Simulation summary

Hf(NMe2)4 adsorbed on fluorinated monoclinic ZrO2(-111), with 18.0 F per nm², coverage 0.75 per nm², intact by ωB97M-V//r2SCAN+rVV10 (remark: not checked against measurements; the surface is metastable, as it has a lower form; a bond of the surface opens) => energy of adsorption, negative when adsorption is favorable -2.62 eV
atomic Br on I-precovered Mo(110) (6.2 I/nm²), 1.12 nm² of surface per periodic cell by r2SCAN+rVV10//rev-vdW-DF2 (remark: the same calculation in rev-vdW-DF2 missed its lab check on clean surfaces) => Ead (negative = bound) -3.55 eV, change in adsorbate binding energy from the clean surface (positive = weakened, negative = strengthened) 0.69 eV
MgCp2 adsorbed on bare NiAl(110), molecularly adsorbed at 1.08 per nm² by rev-vdW-DF2 (remark: the same calculation in r2SCAN+rVV10 missed its lab check; partly dissociated, with a bond stretched by over 18%) => energy of adsorption, negative when adsorption is favorable -0.88 eV
Cl2 adsorbed on bare InP(110), coverage 0.68 per nm², intact by r2SCAN+rVV10 (remark: this method missed its lab check; at best metastable, as a reacted form is lower in r2SCAN+rVV10) => energy of adsorption, negative when adsorption is favorable -0.61 eV
trimethylaluminium on clean InAs(110), molecularly adsorbed at 0.64 per nm² by HSE06-D3//r2SCAN+rVV10 (remark: the same calculation in r2SCAN+rVV10 missed its lab check; counts from the monomer, though the vapour can be largely dimers) => energy of adsorption, negative when adsorption is favorable -1.40 eV
clean RuAl(110) with adsorbed O2, molecularly adsorbed at 1.00 per nm² by rev-vdW-DF2 (remark: the same calculation in r2SCAN+rVV10 missed its lab check; at best metastable, as a reacted form is lower in r2SCAN+rVV10) => energy of adsorption, negative when adsorption is favorable -2.28 eV
SiH3(NMe2) adsorbed on bare bixbyite In2O3(111), molecularly adsorbed at 0.56 per nm² by ωB97M-V//r2SCAN+rVV10 (remark: not checked against measurements; partly dissociated, with a bond stretched by over 18%; at best metastable, as a reacted form is lower in r2SCAN+rVV10) => energy of adsorption, negative when adsorption is favorable -1.60 eV
Al(N(CH3)2)Cl2* on Al/Ir-terminated IrAl(110) by rev-vdW-DF2 (remark: this method missed its lab check) => Ead (negative = bound) -2.57 eV, formation energy (reference states: Al(s), CH4(g), NH3(g), HCl(g), H2(g)) -3.10 eV
CH3CH(CH3)NCHCH3 surface species on a CoSi2(111) slab with silicon termination by optB88-vdW//rev-vdW-DF2 (remark: the same calculation in rev-vdW-DF2 missed its lab check) => Ead (negative = bound) -1.28 eV, ΔE_form with CH4, NH3 and H2 gases as the energy reference 3.20 eV
NH3 adsorbed on H-terminated Si(111), with one H on each top Si atom, molecularly adsorbed at 0.87 per nm² by RPA@PBEsol//r2SCAN+rVV10 (remark: not checked against measurements) => energy of adsorption, negative when adsorption is favorable -0.06 eV
O2 on bare C-type (bixbyite) Y2O3(111), molecularly adsorbed at 0.52 per nm² by HSE06-D3//r2SCAN+rVV10 (remark: not checked against measurements) => energy of adsorption, negative when adsorption is favorable -0.10 eV
AlEt3 adsorbed on TiN(111), with a full layer of NH in the places of the next N, molecularly adsorbed at 1.08 per nm² by r2SCAN+rVV10 (remark: not checked against measurements; an idealized termination; counts from the monomer, though the vapour can be largely dimers) => energy of adsorption, negative when adsorption is favorable -1.16 eV